When AlS2SbZn2 (space group Cmc2_1, no. 36) is calculated with r2SCAN, the energy of formation is -0.71 eV/atom. We ran r2SCAN+rVV10 on LiRh3Ru3Sb4Sc4 (space group P-43m, no. 215) and found that its energy of formation is -0.73 eV/atom. We ran r2SCAN+rVV10 on Al2MgN4Si (space group Cmc2_1, no. 36) and found that its energy of formation is -1.51 eV/atom. When N4WZn3 (space group P-43m, no. 215) is calculated with r2SCAN, the energy of formation is -0.39 eV/atom. We ran r2SCAN+U on CdNi2O8Pt2Zn (space group C222_1, no. 20) and found that its energy of formation is -1.14 eV/atom. We ran r2SCAN+rVV10 on Li2NO15Sb8ScZr (space group C2, no. 5) and found that its energy of formation is -1.87 eV/atom. When Hg2IP (space group I-42d, no. 122) is calculated with PBEsol, the energy of formation is -0.10 eV/atom. We ran r2SCAN on CaIn2RuZr2 (space group P4/mmm, no. 123) and found that its energy of formation is -0.49 eV/atom. We ran r2SCAN on TiNi4H (space group Cmmm) and found that its energy of formation is -0.29 eV/atom. When GdH2O2Y (space group Pmc2_1, no. 26) is calculated with r2SCAN, the energy of formation is -2.45 eV/atom. When AlGeIn3LiSb3 (space group Cm, no. 8) is calculated with r2SCAN, the energy of formation is -0.26 eV/atom. We ran r2SCAN+D4 on AsBiO2S (space group P2_1/c, no. 14) and found that its energy of formation is -0.96 eV/atom. We ran r2SCAN+rVV10 on half-Heusler BiLuPt (space group F-43m, no. 216) and found that its energy of formation is -1.09 eV/atom. When BiNb3SbTe5 (space group Fmm2, no. 42) is calculated with r2SCAN+rVV10, the energy of formation is -0.46 eV/atom. When MgP4 (space group C2/c, no. 15) is calculated with r2SCAN+rVV10, the energy of formation is -0.40 eV/atom. We ran r2SCAN on CuGaO6Ti2 (space group C2/m, no. 12) and found that its energy of formation is -2.46 eV/atom. When PdAs (space group P63/mmc) is calculated with r2SCAN, the energy of formation is -0.30 eV/atom. When N2O3Si2Ti (space group Cmcm, no. 63) is calculated with r2SCAN, the energy of formation is -2.11 eV/atom. We ran r2SCAN+rVV10 on Cs4Pd (space group Im-3m, no. 229) and found that its energy of formation is 0.15 eV/atom. When As2Cd3Hg3Se12Sn2Tl2 (space group C2, no. 5) is calculated with r2SCAN+rVV10, the energy of formation is -0.40 eV/atom. We ran r2SCAN on Cs2Cu7Nb3Te12 (space group Imm2, no. 44) and found that its energy of formation is -0.53 eV/atom. We ran HSE06 on PbHf3O8 (space group Immm) and found that its energy of formation is -2.87 eV/atom. When CuIn4Se6 (space group P1, no. 1) is calculated with r2SCAN, the energy of formation is -0.61 eV/atom. We ran r2SCAN on Hf4Nb2O13 (space group Ima2, no. 46) (non-spin-polarized) and found that its energy of formation is -3.45 eV/atom.